1. [In(SO$_4$)(OH)(H$_2$O)$_4$]⁰(aq), octahedral, singlet, ligand bound by 1 sulfuryl O; ligand, in any protonation state: sulfate: B3LYP-D4/C-PCM with no outer waters bond length from In to the ligand's sulfuryl O 2.157 Å, bond length from In to hydroxide 2.048 Å, shortest bond length from In to water 2.254 Å, longest bond length from In to water 2.270 Å